Simulation summary

diamond cubic Si, Crᵢ–Al_Si, charge +1, spin 2, about Cs symmetry, nucleus: Cr with 1 Al at 2.48 Å and 9 Si at 2.53 to 2.83 Å, part of the defect and with the most spin by PBEsol on HSE06 geometries → Voronoi atomic spin population ρ 3.015 electrons
bixbyite In₂O₃ in #206, N_O–Ge_In, charge +1, spin 1/2, on the In site with 6 O at a mean 2.18 Å, about C1 symmetry, nucleus: In with 6 O at 2.12 to 2.29 Å, 4.06 Å from the atom with the most spin by HSE06 (remark: this charge is never the stable one; the isotropic part lacks core polarization) → indium-115 isotropic HFC constant -11.8 MHz, axial hyperfine parameter b for indium-115 (with A∥ = a + 2b) 0.20 MHz
CH₃NHCH₂CH₂N(CH₃)CH₃ adsorbed on the (111) facet of CoSi₂ with Si as the terminating layer by detailed balance with unit sticking on rev-vdW-DF2 (remark: this method missed its lab check on binding energies) → log10(kd/s⁻¹) for desorption at 200 °C 2.2, log10(kd/s⁻¹) for desorption at 300 °C 5.2, log10(kd/s⁻¹) for desorption at 400 °C 7.3
pair of neutral Nb and Os atoms in vacuum, lowest electronic state found, relative to the separate atoms by scalar-relativistic PBE0 (remark: not checked against measurements; lacks spin-orbit coupling, which matters here) → interaction energy at a separation of 1.8 Å -3.112 eV, interaction energy at a separation of 2 Å -4.415 eV
MoF₅* dissociation to MoF₄* and F* on the Mo/N termination of β-Mo₂N(001) by harmonic transition-state theory on rev-vdW-DF2 (remark: this method missed its lab check on barriers; it probably has a faster way to split) → log₁₀ of the forward rate constant kf (s⁻¹) at 200 °C 3.6, log₁₀ of the forward rate constant kf (s⁻¹) at 300 °C 5.3, log₁₀ of the forward rate constant kf (s⁻¹) at 400 °C 6.5, 300 °C reverse rate constant per site at unit coverages, log10(k/s⁻¹) 1.9, log10 γ at 300 °C, γ = reaction probability per gas-surface collision 0.0
substitutional Hf on the Al site at the 180° domain wall lying in the (101̄0) plane of wurtzite AlN, the zigzag inversion boundary IDB*, charge +1, one defect per 93 Å² of wall by LDA on r2SCAN+rVV10 geometries (remark: not checked against measurements; uncorrected for its images' field, which can attract the wall) → binding energy of the defect to the domain wall, positive for attraction 0.032 eV, absolute domain-to-domain energy difference of the defect 0.000 eV
Ce-alloyed polar Pca2₁ HfO₂ with Ce on 6.25% of cation sites, (111) film at +2% biaxial strain, one quasi-random Hf30Ce2O64 cell, uniform polarization reversal with oxygen crossing the cation planes, through Pbcm by r²SCAN (remark: the same calculation in r2SCAN+rVV10 missed its lab check; real films switch at far lower fields) → forward intrinsic coercive field (maximum-slope estimate from the switching path) 18.0 MV/cm, Ec,int from the path's maximum slope, backward direction 18.3 MV/cm
substrate-free ZrO₂ film 8 cation layers thick, cut parallel to the (100) plane of the tetragonal P42/nmc crystal, indexed on a 3.6 × 3.6 × 5.2 Å cell, at -3% biaxial strain, bare by r2SCAN+rVV10 (remark: not checked against measurements; the film left that phase as it relaxed, and what it became depends on the search) → (E_slab − N·E_bulk)/(2A), with E_bulk at the same strain as the slab 1.537 J m-2, excess energy over the strain-free bulk monoclinic polymorph (P21/c) 546.0 meV per cation, unsigned vacuum potential jump ΔV_vac between opposite faces 0.00 eV
amorphous oxide with a metal composition of In:Ga:Zn = 1:4:1, O atom (neighbours Ga at 1.81 Å (which has 3 O), Ga at 1.93 Å (5 O), Zn at 2.07 Å (5 O), Ga at 2.28 Å (5 O); 3.01 Å from the defect) at an O vacancy (charge +1; the missing O was bonded to 2 Ga and 1 Zn; nearest metals Ga at 1.8 Å, Ga at 1.9 Å, Zn at 2.2 Å, Zn at 3.6 Å and Zn at 3.7 Å) by LAK on r2SCAN geometries (remark: a learned potential made the glass; this form is never the stable one in HSE06) → s-projected atomic spin population (PAW sphere) 0.003 electrons, atomic p spin population (PAW sphere) 0.052 electrons
bare Ru(0001), (benzene)(1,3-cyclohexadiene)ruthenium adsorbed on a full inhibitor layer of aniline (bound by aniline → C6H6N* + ½ H2; 1.9 per nm²), 1.57 nm² cell by rev-vdW-DF2//r2SCAN+rVV10 (remark: not checked against measurements) → adsorption energy of the intact molecule, negative when bound -0.87 eV
In-Ga-O in the amorphous phase (In:Ga at. ratio 1:1), O atom (bonded to 1 In and 2 Ga at 1.81 to 2.12 Å) (the higher in coupling of 2 such), defect-free, quenched sample 4 by r2SCAN with semicore states (remark: such values missed their lab check; a learned potential made the glass) → ¹⁷O quadrupole coupling constant (C_Q) 6.49 MHz
ordered Sc₀.₁₂₅Al₀.₈₇₅N in #8, Sn_Sc, an ordered alloy by r²SCAN → number of unpaired electrons per defect of charge +1 0.0, number of unpaired electrons per defect of charge 0 1, number of unpaired electrons per defect of charge -1 0.0